Simulation summary

BaAlGeH (space group P3m1)
functional: PBE0@PBE
remark: doubtful: the step to a band edge, which was taken from another method's bands, may not hold here
computed bandgap: 1.7 eV

HfSiC2 (space group R3m), +1% uniaxial strain along [0001]
functional: PBEsol
computed bandgap: 1.2 eV

ordered Ge0.25Si0.75 (space group P3m1), -1.6% biaxial strain in the (0001) plane
functional: GFN1-xTB (tight binding)
computed bandgap: 0.4 eV

zinc oxide (space group F-43m)
functional: HSEsol
computed bandgap: 2.3 eV
lab value: band gap = 3.27 eV (zinc blende)

HfV2NbN4 (space group P-6m2)
functional: WC
computed bandgap: 0.0 eV

LiF (space group Fm-3m), +1% uniaxial strain along [001]
functional: HSE06@PBE
computed bandgap: 11.4 eV
lab value: unstrained LiF (Fm-3m): band gap = 14.4 eV

c-boron arsenide, +2.4% uniaxial strain along [111]
functional: GW (G0W0 from PBE)
computed bandgap: 1.7 eV
lab value: unstrained BAs (cubic, F-43m): band gap = 1.81 eV

Al3BN4 (space group P-43m)
functional: HSE06@PBE
computed bandgap: 4.7 eV

cesium hexachloroselenate (space group Fm-3m)
functional: LDA
computed bandgap: 2.5 eV

ZnSiN2 (space group P3m1)
functional: HSE06@PBE
computed bandgap: 2.3 eV

zinc-blende GaP (space group F-43m)
functional: HSE06
computed bandgap: 2.3 eV
lab value: band gap = 2.26 eV (approximate)

rutile tin dioxide (space group P42/mnm), +1% uniaxial strain along [001], other dimensions held
functional: HSE06@PBE
computed bandgap: 2.6 eV
lab value: SnO2 (P42/mnm): band gap = 3.5 eV (n-type electrode)

Al4Sb3As (space group P-43m)
functional: PBEsol
computed bandgap: 0.7 eV

TiNbCo6 (space group P-6m2)
functional: PBE
computed bandgap: 0.0 eV

In2AlN3 (space group P3m1), on the lattice of Ga2AlN3
functional: AM05
computed bandgap: 0.9 eV

D03 Cu3Al, at 5 GPa
functional: LDA (VWN)
computed bandgap: 0.0 eV